First-principles data

1. amorphous Ga-Zn-O with Ga:Zn = 2:1, Zn atom (bonded to 4 O; 3.39 Å from the defect) at an O vacancy holding two H (charge +2; as one H on metal and a hydroxyl; the missing O was bonded to 2 Ga and 1 Zn; nearest metals Zn at 1.7 Å, Ga at 1.8 Å, Ga at 3.1 Å, Ga at 3.3 Å and Ga at 3.3 Å): LAK on r2SCAN geometries (remark: such values missed their lab check; a learned potential made the glass; includes a lasting rearrangement of the glass) ⁶⁷Zn quadrupolar coupling constant C_Q 28.3 MHz
2. amorphous Ga-Zn oxide (Ga:Zn = 1:5), Zn atom (bonded to 4 O; 2.44 Å from the defect) at interstitial H (charge +1; as a hydroxyl; nearest metals Ga at 2.4 Å, Zn at 2.4 Å, Zn at 2.5 Å, Ga at 2.6 Å and Zn at 2.7 Å): HSE06 on r2SCAN geometries (remark: such values missed their lab check; a learned potential made the glass) ⁶⁷Zn quadrupolar coupling constant C_Q -29.3 MHz
3. amorphous multicomponent oxide with In, Ga and Zn cations in a mole ratio of 1:4:1, Zn atom (bonded to 3 O and 1 H; to 4 O without the defect; 1.92 Å from the defect) at an O vacancy holding one H (charge -1; as H on metal; the missing O was bonded to 1 In, 2 Ga and 1 Zn; nearest metals Zn at 2.1 Å, In at 2.2 Å, Ga at 2.2 Å, Ga at 2.8 Å and Zn at 3.1 Å): LAK on r2SCAN geometries (remark: such values missed their lab check; a learned potential made the glass; it may ionize in a larger cell; metals trap two of the electrons, and in HSE06 such forms are almost never as stable as charge +1) ⁶⁷Zn quadrupolar coupling constant C_Q 19.0 MHz
4. amorphous Ga-Zn-O with Ga:Zn = 1:2, Zn atom (bonded to 4 O; 3.48 Å from the defect) at an O vacancy (charge 0; the missing O was bonded to 1 Ga and 2 Zn; nearest metals Zn at 1.6 Å, Zn at 1.6 Å, Ga at 1.6 Å, Zn at 3.3 Å and Zn at 3.4 Å): r2SCAN meta-GGA (remark: such values missed their lab check; a learned potential made the glass) ⁶⁷Zn quadrupolar coupling constant C_Q 36.5 MHz, EFG asymmetry parameter η 0.72
5. amorphous In-Zn oxide (In:Zn = 1:5), Zn atom (bonded to 5 O; to 4 O without the defect; 3.73 Å from the defect) at interstitial H (charge +1; as a hydroxyl; nearest metals Zn at 2.3 Å, Zn at 2.4 Å, Zn at 2.5 Å, Zn at 2.5 Å and Zn at 2.8 Å): r2SCAN meta-GGA (remark: such values missed their lab check; a learned potential made the glass) ⁶⁷Zn quadrupolar coupling constant C_Q -23.5 MHz, EFG asymmetry parameter η 0.51
6. amorphous multicomponent oxide with In, Ga and Zn cations in a mole ratio of 5:1:3, Zn atom (bonded to 5 O; 3.91 Å from the defect) at two interstitial H from a split H2 (charge 0; as one H on metal and a hydroxyl; the metals nearest to either H are Zn at 1.7 Å, Zn at 2.0 Å, In at 2.5 Å, In at 2.6 Å and In at 2.6 Å): LAK on r2SCAN geometries (remark: such values missed their lab check; a learned potential made the glass) ⁶⁷Zn quadrupolar coupling constant C_Q 12.5 MHz
7. amorphous Ga-Zn-O with Ga:Zn = 1:1, Zn atom (bonded to 4 O at 1.95 to 2.06 Å), defect-free, melt-quenched sample 6: LAK on r2SCAN geometries (remark: such values missed their lab check; a learned potential made the glass) ⁶⁷Zn quadrupolar coupling constant C_Q 7.5 MHz
8. amorphous In-Zn oxide (In:Zn = 2:1), Zn atom (bonded to 4 O; to 5 O without the defect; 3.48 Å from the defect) at an O vacancy holding two H (charge 0; as two H on metals; the missing O was bonded to 4 In; nearest metals In at 2.1 Å, In at 2.3 Å, In at 2.4 Å, In at 2.8 Å and Zn at 3.7 Å): r2SCAN meta-GGA (remark: such values missed their lab check; a learned potential made the glass) ⁶⁷Zn quadrupolar coupling constant C_Q 30.0 MHz, EFG asymmetry parameter η 0.19
9. amorphous In-Zn-O with In:Zn = 1:2, Zn atom (bonded to 4 O; 3.68 Å from the defect) at an O vacancy with one H 2.9 Å away (charge -1; as H on metal; the missing O was bonded to 1 In and 3 Zn; the metals nearest to the vacant site are Zn at 1.5 Å, Zn at 1.6 Å, Zn at 1.9 Å, In at 2.7 Å and In at 2.9 Å): LAK on r2SCAN geometries (remark: such values missed their lab check; a learned potential made the glass; metals trap two of the electrons, and in HSE06 such forms are almost never as stable as charge +1; the sign means little, as η is near 1) ⁶⁷Zn quadrupolar coupling constant C_Q -17.3 MHz
10. amorphous In-Ga-Zn oxide (In:Ga:Zn = 2:1:3), Zn atom (bonded to 4 O and 1 H; to 5 O without the defect; 1.99 Å from the defect) at an O vacancy holding two H (charge 0; as two H on metals; the missing O was bonded to 3 In and 1 Zn; nearest metals In at 2.0 Å, Zn at 2.3 Å, In at 2.5 Å, In at 2.5 Å and Zn at 2.6 Å): HSE06 on r2SCAN geometries (remark: such values missed their lab check; a learned potential made the glass) ⁶⁷Zn quadrupolar coupling constant C_Q -16.1 MHz
11. amorphous In-Zn-O with In:Zn = 1:3, Zn atom (bonded to 4 O at 1.90 to 2.14 Å), defect-free, melt-quenched sample 5: LAK on r2SCAN geometries (remark: such values missed their lab check; a learned potential made the glass) ⁶⁷Zn quadrupolar coupling constant C_Q 37.1 MHz
12. amorphous multicomponent oxide with In, Ga and Zn cations in a mole ratio of 1:1:2, Zn atom (bonded to 4 O; 2.40 Å from the defect) at interstitial H (charge +1; as a hydroxyl; nearest metals Zn at 2.3 Å, Zn at 2.4 Å, Ga at 2.8 Å, Zn at 3.1 Å and Ga at 3.2 Å): LAK on r2SCAN geometries (remark: such values missed their lab check; a learned potential made the glass) ⁶⁷Zn quadrupolar coupling constant C_Q 27.4 MHz
13. amorphous multicomponent oxide with In, Ga and Zn cations in a mole ratio of 1:1:4, Zn atom (bonded to 4 O at 1.93 to 2.08 Å), defect-free, melt-quenched sample 5: LAK on r2SCAN geometries (remark: such values missed their lab check; a learned potential made the glass) ⁶⁷Zn quadrupolar coupling constant C_Q -17.2 MHz
14. amorphous In-Ga-Zn oxide (In:Ga:Zn = 1:3:2), Zn atom (bonded to 4 O and 1 H; to 4 O without the defect; 1.81 Å from the defect) at interstitial H (charge -1; as H on metal; nearest metals Ga at 1.8 Å, Zn at 1.8 Å, Zn at 2.8 Å, In at 2.9 Å and Ga at 3.1 Å): LAK on r2SCAN geometries (remark: such values missed their lab check; a learned potential made the glass; usually not the lowest form at this charge) ⁶⁷Zn quadrupolar coupling constant C_Q -9.2 MHz
15. amorphous multicomponent oxide with In, Ga and Zn cations in a mole ratio of 2:1:2, Zn atom (bonded to 5 O; 3.24 Å from the defect) at an O vacancy (charge 0; the missing O was bonded to 2 In, 1 Ga and 1 Zn; nearest metals Zn at 1.5 Å, Ga at 1.6 Å, In at 2.7 Å, In at 2.7 Å and Zn at 3.2 Å): HSE06 on r2SCAN geometries (remark: such values missed their lab check; a learned potential made the glass) ⁶⁷Zn quadrupolar coupling constant C_Q -5.6 MHz
16. amorphous In-Zn oxide (In:Zn = 1:1), Zn atom (bonded to 4 O; 3.30 Å from the defect) at interstitial H (charge -1; as H on metal; nearest metals Zn at 1.6 Å, In at 1.9 Å, Zn at 2.2 Å, In at 3.2 Å and In at 3.2 Å): LAK on r2SCAN geometries (remark: such values missed their lab check; a learned potential made the glass; usually not the lowest form at this charge) ⁶⁷Zn quadrupolar coupling constant C_Q 7.8 MHz